Simulation summary

crystal & space group & method & result & experiment \\
\hline
NaMnP & P4/nmm & r²SCAN & maximum magnetic moment on an individual atom 3.95 μB; net magnetization 0.00 T; energy advantage of parallel spin alignment over the best alternative arrangement -442 meV per magnetic atom & ordered moment = 3.65 μB (PbFCl type, for Mn, extrapolated to 0 K) \\
hexagonal La1 N3 Zn3 & P6$_3$/m & HSE06 & formation energy per atom -0.41 eV/atom & - \\
monoclinic Eu2 N1 O3 P1 & C2/m & r²SCAN+rVV10 & atomic volume 13.3 Å3/atom & - \\
orthorhombic O3 Rb2 Sn2 & Pmmn & PBE & total magnetic moment per atom 0.00 Bohr magnetons per atom & - \\